Calculated properties

H-covered Si(110) with one adatom bound to each topmost Si, etch step H2O2(g) → H2O (near the surface, with no covalent bond to it) + O (on the site's own Si and its neighbour Si), with the surface's Si-Si (the named bond) parted (the first reaction of H2O2 near the Si-Si chain bond of (*Si)(*SiH)2Si(OH)), 1.25 nm² slab model
functional: RPBE//r2SCAN+rVV10
remark: not checked against measurements
adsorption energy before reaction (negative if bound): -0.04 eV
reaction energy (from the separated reactants to the product): -4.21 eV

H-covered Ge(111) with one adatom bound to each topmost Ge, etch step (*Ge)GeHCl2 + H2O(g) → *GeH + GeHCl2(OH)(g) (H2O breaking the last Ge-Ge back bond), 1.25 nm² slab model
functional: r2SCAN+rVV10
remark: not checked against measurements
adsorption energy before reaction (negative if bound): -0.27 eV
reaction energy (from the separated reactants to the separated products): 0.45 eV
reaction energy (from the separated reactants to the adsorbed products, before desorption): 0.19 eV
desorption energy of the gaseous product: 0.26 eV

α-SiO2 (cristobalite) (101) functionalized with 4.9 NH2 groups per nm², etch step (*O)3SiF + H2O(g) → (*O)2SiF(OH) + *OH (H2O breaking the Si-O back bond), 1.63 nm² slab model
functional: HSE06-D3(BJ)//r2SCAN+rVV10 with a CCSD(T) cluster correction
remark: not checked against measurements; the surface is metastable, as it has a lower form
adsorption energy before reaction (negative if bound): -0.49 eV
reaction energy (from the separated reactants to the product): -0.06 eV

hydroxylated α-Al2O3(0001) with 15.3 bridging OH per nm², reaction O-H* + SiMe(NMe2)3 → O-SiMe(NMe2)2* + HNMe2 (first ligand exchange), lateral cell size 1.37 nm²
functional: RPBE//r2SCAN+rVV10
remark: not checked against measurements
adsorption energy before reaction (negative if bound): 0.41 eV
reaction energy (from the separated reactants to the separated products): 0.66 eV
reaction energy (from the separated reactants to the separated products, at the best site found): 0.50 eV
reaction energy (from the separated reactants to the adsorbed products, before desorption): 0.84 eV
desorption energy of the gaseous product: -0.18 eV

β-Si3N4(0001) slab with 6.0 NH2 and 6.0 NH surface sites per nm², reaction N-Ti(NH2)2(NMe2)* + NH3 → N-Ti(NH2)3* + HNMe2 (co-reactant's ligand exchange; following N-H* + Ti(NMe2)4 → N-Ti(NMe2)3* + HNMe2 and then N-Ti(NMe2)3* + NH3 → N-Ti(NH2)(NMe2)2* + HNMe2 and then N-Ti(NH2)(NMe2)2* + NH3 → N-Ti(NH2)2(NMe2)* + HNMe2; the grafted Ti is bonded to one NH of the surface), lateral cell size 1.50 nm²
functional: r2SCAN+rVV10
remark: not checked against measurements
adsorption energy before reaction (negative if bound): -0.53 eV
reaction energy (from the separated reactants to the separated products): 0.31 eV
reaction energy (from the separated reactants to the adsorbed products, before desorption): 0.09 eV
desorption energy of the gaseous product: 0.22 eV